Calculated properties

DFT-r2SCAN run on La2Ir4GeSi3 (space group P-4m2), -1.2% biaxial strain parallel to (001) finished: strain energy per atom = 4.598 meV atom⁻¹, average in-plane stress (σxx + σyy)/2 (tensile > 0) = -3.366 GPa
DFT-PBEsol run on cubic K2SnCl6, -1.5% [110] uniaxial strain finished: strain energy per atom = 0.638 meV atom⁻¹, uniaxial stress (+ tensile, − compressive) = -0.352 GPa
AM05 run on SnInBiTe4, sheet, +3% uniaxial strain along a shortest lattice vector finished: strain energy per atom = 3.053 meV atom⁻¹, uniaxial stress (tension positive) = 1.476 N/m
DFT-PBEsol run on Pt2SnGeSe2 (space group P2_1), under biaxial strain of -4.5% in the (001) plane, other dimensions fixed finished: strain energy per atom = 89.74 meV atom⁻¹, average in-plane stress (σxx + σyy)/2 (tensile > 0) = -18.24 GPa
DFT-r2SCAN run on In2Ga3AlAs6 (space group C222), -1.5% biaxial strain in the (001) plane finished: strain energy per atom = 3.838 meV atom⁻¹, average in-plane stress (σxx + σyy)/2 (tensile > 0) = -1.670 GPa
EAM (force field) run on FeNi5 (space group P4/mmm), +1% biaxial strain parallel to (001) finished: strain energy per atom = 1.370 meV atom⁻¹, average in-plane stress (σxx + σyy)/2 (tensile > 0) = 1.999 GPa
DFT-r2SCAN run on In6TaVO8 (space group Pmm2), +1.6% biaxial strain parallel to (001) finished: strain energy per atom = 1.712 meV atom⁻¹, average in-plane stress (σxx + σyy)/2 (tensile > 0) = 0.958 GPa
PET-OMAD-S (machine-learned potential) run on YSc2In2N5 (space group R3m), +2.25% uniaxial strain along [0001] finished: strain energy per atom = 5.629 meV atom⁻¹, uniaxial stress (+ tensile, − compressive) = 6.543 GPa
DFT-HSE06 run on RhSn2 (space group Cmce), -1% [100] uniaxial strain finished: strain energy per atom = 1.081 meV atom⁻¹, uniaxial stress (+ tensile, − compressive) = -1.525 GPa
DFT-PBEsol run on tetragonal BaTiO3 (space group P4mm), -2.4% [110] uniaxial strain finished: strain energy per atom = 6.559 meV atom⁻¹, uniaxial stress (+ tensile, − compressive) = -6.791 GPa
optB88-vdW run on In2Ga4Te3S3 (space group Cm), applied [010]–[001] shear of +6.75% finished: strain energy per atom = 3.563 meV atom⁻¹, shear stress = 0.590 GPa
DFT-PBEsol run on YAuO2 (space group P6_3/mmc), under biaxial strain of +1% in the (0001) plane, other dimensions fixed finished: strain energy per atom = 2.177 meV atom⁻¹, average in-plane stress (σxx + σyy)/2 (tensile > 0) = 2.375 GPa